Computed values

| Crystal | Space group | System | Functional | Remark | Result |
|---|---|---|---|---|---|
| bixbyite In2O3 | Ia-3 | P on O's site, charge +1, atom: O with 1 P at 1.70 Å and 2 In at 2.21 to 2.23 Å, 1.7 Å from the defect | HSE06 ΔSCF on r2SCAN geometries | such values missed their lab check | core-level O 1s binding-energy shift (relative to the perfect crystal) 1.51 eV |
| amorphous SiO2 on rutile SnO2(101) | - | O atom (bonded to 1 Si at 1.62 Å and 1 Sn at 1.95 Å with an angle of 131°; 0.6 Å into the amorphous SiO2 from the interface) in a stack | HSE06 ΔSCF | atoms' shifts narrowly missed their lab check; one small model of the interface; includes this model's interface dipole | core-level O 1s binding-energy shift (relative to the mean line inside the rutile SnO2) -0.24 eV |